C10H8N2 in P2_1/c, at p = 1.5 GPa by PBEsol+D3(BJ) (remark: doubtful) -> directional harmonic mean hole mass ⟨1/m_h*⟩⁻¹ 3.416 m_0
TaIrCo4 in F-43m, -1.5% biaxial strain in the (001) plane by r2SCAN meta-GGA (remark: doubtful) -> atomic volume 12.1 A^3/atom